{"formula": "xenotime-type dysprosium orthoarsenate", "xc": "r2SCAN meta-GGA", "shear modulus [GPa]": 61.7, "Young's modulus [GPa]": 162, "Poisson ratio": 0.31, "density [g/cm³]": 6.39, "hydrostatic bulk modulus [GPa]": 143, "universal anisotropy index": 2.2}
{"formula": "FeSn2V3(PO4)6", "sg": "P1", "xc": "r2SCAN+U", "shear modulus [GPa]": 45.7, "Young's modulus [GPa]": 104, "Poisson ratio": 0.14, "density [g/cm³]": 3.64, "hydrostatic bulk modulus [GPa]": 45.1, "universal anisotropy index": 0.56}
{"formula": "ScZrS2", "sg": "R3m", "xc": "r2SCAN meta-GGA", "shear modulus [GPa]": 63.3, "Young's modulus [GPa]": 162, "Poisson ratio": 0.28, "density [g/cm³]": 4.67, "hydrostatic bulk modulus [GPa]": 123, "universal anisotropy index": 0.82}
{"formula": "TiFe2Al5", "sg": "I4/mmm", "xc": "r2SCAN meta-GGA", "shear modulus [GPa]": 78.3, "Young's modulus [GPa]": 194, "Poisson ratio": 0.24, "density [g/cm³]": 4.33, "hydrostatic bulk modulus [GPa]": 124, "universal anisotropy index": 0.77}
{"formula": "Ba3Sn4Bi", "sg": "I4/mcm", "xc": "r2SCAN meta-GGA", "shear modulus [GPa]": 16.4, "Young's modulus [GPa]": 41.6, "Poisson ratio": 0.27, "density [g/cm³]": 6.27, "hydrostatic bulk modulus [GPa]": 29.6, "universal anisotropy index": 1.8}
{"formula": "RbC2N7O6", "sg": "P-1", "xc": "r2SCAN meta-GGA", "shear modulus [GPa]": 5.8, "Young's modulus [GPa]": 14.7, "Poisson ratio": 0.27, "density [g/cm³]": 2.31, "hydrostatic bulk modulus [GPa]": 10.5, "universal anisotropy index": 0.28}
{"formula": "WPd6In", "sg": "P4/mmm", "xc": "r2SCAN meta-GGA", "shear modulus [GPa]": 76.6, "Young's modulus [GPa]": 203, "Poisson ratio": 0.32, "density [g/cm³]": 12.6, "hydrostatic bulk modulus [GPa]": 190, "universal anisotropy index": 0.27}
{"formula": "C2H6K3O8P", "sg": "P-1", "xc": "r2SCAN+rVV10", "shear modulus [GPa]": 13.0, "Young's modulus [GPa]": 34.1, "Poisson ratio": 0.32, "density [g/cm³]": 2.14, "hydrostatic bulk modulus [GPa]": 29.5, "universal anisotropy index": 1.5}
{"formula": "K4NaNp3O12", "sg": "Im-3m", "xc": "r2SCAN meta-GGA", "shear modulus [GPa]": 42.6, "Young's modulus [GPa]": 109, "Poisson ratio": 0.28, "density [g/cm³]": 5.74, "hydrostatic bulk modulus [GPa]": 82.0, "universal anisotropy index": 0.75}
{"formula": "TiCrPd6", "sg": "P4/mmm", "xc": "r2SCAN meta-GGA", "shear modulus [GPa]": 65.2, "Young's modulus [GPa]": 174, "Poisson ratio": 0.33, "density [g/cm³]": 10.3, "hydrostatic bulk modulus [GPa]": 175, "universal anisotropy index": 1.7}
{"formula": "Ni2PtAl3", "sg": "P-3m1", "xc": "r2SCAN meta-GGA", "shear modulus [GPa]": 61.1, "Young's modulus [GPa]": 165, "Poisson ratio": 0.35, "density [g/cm³]": 8.57, "hydrostatic bulk modulus [GPa]": 185, "universal anisotropy index": 3.7}
{"formula": "VPdAu2", "sg": "P21/m", "xc": "r2SCAN meta-GGA", "shear modulus [GPa]": 51.6, "Young's modulus [GPa]": 139, "Poisson ratio": 0.35, "density [g/cm³]": 14.2, "hydrostatic bulk modulus [GPa]": 152, "universal anisotropy index": 0.93}
{"formula": "Na3MoO3F3", "sg": "R3", "xc": "r2SCAN meta-GGA", "shear modulus [GPa]": 26.5, "Young's modulus [GPa]": 67.7, "Poisson ratio": 0.28, "density [g/cm³]": 3.42, "hydrostatic bulk modulus [GPa]": 50.6, "universal anisotropy index": 0.25}
{"formula": "Mo6ZnSi", "sg": "Pm-3", "xc": "r2SCAN meta-GGA", "shear modulus [GPa]": 133, "Young's modulus [GPa]": 339, "Poisson ratio": 0.28, "density [g/cm³]": 9.42, "hydrostatic bulk modulus [GPa]": 252, "universal anisotropy index": 0.18}
{"formula": "C7H7Ag2BrO8S", "sg": "P-1", "xc": "r2SCAN+rVV10", "shear modulus [GPa]": 8.6, "Young's modulus [GPa]": 23.3, "Poisson ratio": 0.36, "density [g/cm³]": 3.13, "hydrostatic bulk modulus [GPa]": 23.1, "universal anisotropy index": 8.3}
{"formula": "La2NiTiO6", "sg": "P21/c", "xc": "r2SCAN+U", "shear modulus [GPa]": 81.7, "Young's modulus [GPa]": 211, "Poisson ratio": 0.29, "density [g/cm³]": 6.55, "hydrostatic bulk modulus [GPa]": 167, "universal anisotropy index": 0.10}